DFT results

Compound; Space group; System; Functional; Remark; a_iso(⁹¹Zr) [MHz]
ordered Hf₀.₅Zr₀.₅O₂; Pc, no. 7; complex formed by a magnesium-on-hafnium substitution and a carbon-on-oxygen substitution, polar orthorhombic phase, Hf and Zr in alternate (001) planes, charge +1, spin 1/2, on the O site with 2 Hf and 1 Zr at a mean 2.11 Å, about C1 symmetry, nucleus: Zr with 7 O at 2.10 to 2.30 Å, 2.98 Å from the atom with the most spin; PBEsol on HSE06 geometries; "this charge is never the stable one; the isotropic part is numerically unsure by about 3 MHz; the isotropic part lacks core polarization"; -23.1